First-principles data

| crystal | case | theory | remark | result |
|---|---|---|---|---|
| P-62m Pd2Si(10-10) on R-3m SrCN2(01-12) | - | r²SCAN+rVV10 | this method failed a lab check: work of separation | work of separation 0.76 J/m² |
| ZrO2(001) (P42/nmc)/HfGeO4(001) (I41/a) | - | r²SCAN+rVV10 with HSE06 band edges | - | valence offset (film less substrate) 0.22 eV; conduction offset (film less substrate) -0.33 eV |
| Sr on GaSb(001) | - | r2SCAN | - | interface energy -3.10 J/m² |
| Ni(001) bonded to B-type pentoxide-structured Nb2O5(111) | - | r²SCAN+rVV10 | this method failed a lab check: a work of adhesion's change between two substrates | work of separation 1.52 J/m²; work of adhesion (at most twice the metal's surface energy) 1.52 J/m²; contact angle 119 degrees |
| Zr3GeO8(101) (I-42m)/Ti(0001) (P63/mmc) interface | - | r²SCAN+rVV10 | this method missed its lab check | static permittivity of the film along the normal 26.6 |
| LaCuOSe(100) (P4/nmm)/Cu2CdSiTe4(110) (I-42m) interface | - | r²SCAN+rVV10 | - | work of separation 0.72 J/m²; shortest distance across 2.31 Å; interface dipole -1.28 eV |
| Sb(0001) bonded to rock salt-structured MgO(110) | - | r²SCAN+rVV10 | this method failed a lab check: a work of adhesion's change between two substrates | work of separation 0.56 J/m²; work of adhesion (at most twice the metal's surface energy) 0.56 J/m²; contact angle 31 degrees |
| S impurity on the N site at the Pt(001)/GaN(0001) interface | 1.42×10¹⁴ per cm² | HSE06 | a coarse k-mesh; a lone dopant may differ; an idealized interface; the same calculation in r2SCAN failed its lab check on Si and Ge | shift of the electron barrier (doped less clean) -0.23 eV |
| Pt(100) (Fm-3m)/ErNiSb(100) (F-43m) interface | - | r²SCAN+rVV10 | - | shortest distance across 2.45 Å; interface dipole 2.18 eV |
| SnF4(001) (I4/mmm)/YPO4(110) (I41/amd) interface | - | r²SCAN+rVV10 | - | work of separation 0.60 J/m²; shortest distance across 2.04 Å; interface dipole 1.51 eV |
| R-3m BaNiF6(11-20) on P63/mmc InSe(0001) | - | r²SCAN+rVV10 with HSE06 band edges | - | valence offset (film less substrate) -3.58 eV; conduction offset (film less substrate) -0.72 eV |
| Ni2Si/Si(111), with Hf segregation | - | r2SCAN | - | interface energy 0.29 J/m² |
| Fd-3m MgAl2O4(110) on F-43m SiGe(110) | - | r²SCAN+rVV10 with HSE06 band edges | - | valence offset (film less substrate) -4.65 eV; conduction offset (film less substrate) 1.61 eV |
| CuZn(110) on Sr-ended SrHfO3(010) (orthorhombic perovskite structure) | - | r²SCAN+rVV10 with HSE06 band edges | - | electron barrier 2.99 eV |
| NiSi/AlGaAs2(001) | - | r²SCAN with HSE06 band edges | this method failed a lab check: a barrier's change between two contacts on one III–V crystal; this method failed a lab check: a barrier's change between two nitrides or other such compounds on Si or Ge | electron barrier 0.80 eV; hole barrier 0.94 eV |
| MoSi2/ZnSe(110) | - | r²SCAN with HSE06 band edges | this method failed a lab check: a barrier's change between two contacts on one III–V crystal; this method failed a lab check: a barrier's change between two nitrides or other such compounds on Si or Ge | electron barrier 0.98 eV; hole barrier 1.32 eV |